DFT results

| Compound | System | Functional | Remark | Infrared intensity I$_⊥$ (per cell, field perpendicular to the surface plane) [km/mol] |
|---|---|---|---|---|
| low-cristobalite SiO$_2$(101) (single-silanol coverage: 4.9 nm⁻²) | band of the Si-O stretch of OH bonded to Si (mixed with the bend of OH bonded to Si; motion of the slab's own bonds; the lower in wavenumber of 2 such; one mode per cell) at the reacting site after the step O-SiMe3* + BCl3 → O-BCl2* + SiMe3Cl (earlier: SiMe3(NMe2) binds at O-H and loses NMe2 as HNMe2), 1.6 nm² surface cell | PBEsol | not checked against measurements; the product may have lower forms | 0.1 |